First-principles data

Task: estimate the r2SCAN+rVV10 result for a gain peak (mostly the O-H stretch of weakly hydrogen-bonded OH bonded to Mo and Si; the lower in wavenumber of 2 such) in the infrared difference spectrum (after less before, reacting groups only, field normal to the surface, 20 cm-1 line width) of the step O-H* + MoO2Cl2 → O-MoO2Cl* + HCl on 4H-SiC(0001) with 1 ML of OH atop the surface Si atoms (cell area 1.0 nm²) (remark: not checked against measurements; an idealized termination; the product may have lower forms).
Answer: infrared intensity per cell of a single line as high as the gain peak 12 km/mol